When Pt3Te2Se4 in C2/m is calculated with optB86b-vdW, the ΔHf is -0.4 eV atom⁻¹. We ran DFT (PBE) on Na2LuIO6 in R3 and found that its ΔHf is -1.6 eV atom⁻¹. We ran r2SCAN+rVV10 on P₂OSF₄ in P2₁/m and found that its ΔHf is -2.1 eV atom⁻¹. When Pt2Te3 in R-3m is calculated with optB86b-vdW, the ΔHf is -0.3 eV atom⁻¹. We ran hybrid DFT (HSE06) on Ac3AgGeS7 in P63 and found that its ΔHf is -1.7 eV atom⁻¹. When BaYCuSe₃ (barium yttrium copper selenide) in Cmcm is calculated with DFT (r2SCAN), the ΔHf is -1.8 eV atom⁻¹. We ran r2SCANh on KNO in C2/m and found that its ΔHf is -0.8 eV atom⁻¹. When LiNi₂FeO₄ (lithium nickel iron oxide) in I4/mmm is calculated with DFT (r2SCAN), the ΔHf is -1.5 eV atom⁻¹. We ran DFT (PBE) on YBiSe₃ (yttrium bismuth selenide) in P2/m and found that its ΔHf is -1.1 eV atom⁻¹. We ran r2SCAN+U on Li₄CoTiO₆ (lithium cobalt titanium oxide) in C2 and found that its ΔHf is -2.3 eV atom⁻¹. We ran r2SCAN+rVV10 on Sm3Mg2N5S2 in P4mm and found that its ΔHf is -1.4 eV atom⁻¹. When Ag₄Fe₅O₁₀ (silver iron oxide) in P-1 is calculated with r2SCAN+U, the ΔHf is -1.2 eV atom⁻¹.